Simulation summary

Ga dangling bond (backed by three N) with added H near the interface of SiO2 on the polar faces of GaN, SiO2/GaN interface 1, gallium-polar (0001) orientation of the GaN, 0.7 Å into the GaN by HSE06 (remark: one site in one model; a lower structure may be missing; not checked against measurements) -> binding energy (positive if bound) relative to interstitial H 4.8 Å into the GaN (Fermi level at the CBM of GaN) 2.84 eV